Calculated properties

A two-dimensional (2D) nanosheet of Hf1 Se2 Te2 Ti1 was studied in DFT (PBEsol) (remark: doubtful), where its DOS within ~0.2 eV of E$_{F}$ equals 0.272 states/eV per atom. Within WC, Au$_{3}$PdSn$_{4}$ intermetallic (P2/m, No. 10) (+2% [100] uniaxial strain) is found to have a DOS within ~0.2 eV of E$_{F}$ of 0.338 states/eV per atom. Within DFT (PBE), VNiSi (F-43m) is found to have a DOS within ~0.2 eV of E$_{F}$ of 1.302 states/eV per atom, a Fermi velocity averaged over the Fermi surface of 1.438 10⁵ m/s, a near-E$_{F}$ spin polarization of 80.12 % and a highest spin magnetic moment among all atomic sites of 0.713 μB. Au2 Cl3 P3 Ta2 (Amm2, No. 38) was studied in DFT (PBEsol), where its DOS within ~0.2 eV of E$_{F}$ equals 0.379 states/eV per atom. Within DFT-LDA, GaN (gallium nitride) (P$\bar{6}$m2, No. 187) is found to have a DOS within ~0.2 eV of E$_{F}$ of 0.289 states/eV per atom and a Fermi velocity averaged over the Fermi surface of 4.949 10⁵ m/s. Within PW91+U, Eu1 Hf1 K1 O6 W1 (F$\bar{4}$3m, No. 216) (remark: doubtful) is found to have a DOS within ~0.2 eV of E$_{F}$ of 0.205 states/eV per atom and a near-E$_{F}$ spin polarization of 0.70 %. Ag$_{3}$In$_{3}$Sb$_{2}$ (silver indium antimonide) (Pmm2, No. 25) (at 4 gigapascals) was studied in DFT (PBE), where its DOS within ~0.2 eV of E$_{F}$ equals 0.391 states/eV per atom. NiFe (Pm-3m) was studied in DFT-LDA, where its DOS within ~0.2 eV of E$_{F}$ equals 1.716 states/eV per atom, its near-E$_{F}$ spin polarization equals -82.92 % and its highest spin magnetic moment among all atomic sites equals 2.676 μB. Experiment gives Fe0.5Ni0.5 (alloy, Fm-3m) an ordered moment of 2.54 μB (single crystal, for Fe, 300 K, disordered, neutron scattering).